{"formula": "Cu2ZnSiTeS3", "sg": "P1", "xc": "r2SCAN+rVV10", "incompressibility [GPa]": 79}
{"formula": "ZrIrGe", "sg": "Pnma", "xc": "DFT-r2SCAN", "incompressibility [GPa]": 200}
{"formula": "Mn3WO6", "sg": "R-3", "xc": "r2SCAN+U+rVV10", "incompressibility [GPa]": 140}
{"formula": "SnTaS2", "sg": "#194", "xc": "r2SCAN+rVV10", "incompressibility [GPa]": 84}